A (110) film of InP (about 12 Å thick, with As for the outermost P) was studied in BLYP+D3(BJ), where its ionization energy equals 4.6 eV.
Within PBE, ordered Ga0.5Al0.5Sb (010) in No. 8 (5.6 Å film) is found to have a DOS near E_F (about ±0.2 eV) of 0.354 states/eV per atom.
Within LDA, ordered FeSe0.5Te0.5 in No. 187 (remark: doubtful: it includes the strain energy of another functional's geometry) is found to have a ΔH_f of 0.1 eV per atom.
Si2GeC in No. 115 was studied in PBEsol, where its ρ equals 3.891 g/cm³, its average nearest-neighbor distance equals 2.066 Å, its mean interatomic distance between carbon and its 4 nearest neighbouring atoms equals 1.981 Å and its mean interatomic distance between germanium and its 4 nearest neighbouring atoms equals 2.320 Å.
Within r²SCAN, Pb on the Ag site (PbAg) in L12 AgAu3 (1 in 8) is found to have a DOS near E_F (about ±0.4 eV) of 0.301 states/eV per atom.
Within PBEsol, PdFe in No. 166 is found to have a lattice parameter along the a axis of 2.674 Å, a c lattice constant of 12.86 Å, a ρ of 10.15 g/cm³, an average nearest-neighbor distance of 2.641 Å and a shortest nearest-neighbor distance of 2.641 Å.
A sheet of 3R-MoSe2 (2 layers) was studied in PBE+D3(BJ) (remark: doubtful), where its ionization energy equals 5.0 eV.
The (10-10) surface of wurtzite MgTe in P63mc (4.0 Å film) was studied in r²SCAN (remark: doubtful: it includes the strain energy of another functional's geometry), where its E_surf equals 0.3 J/m2.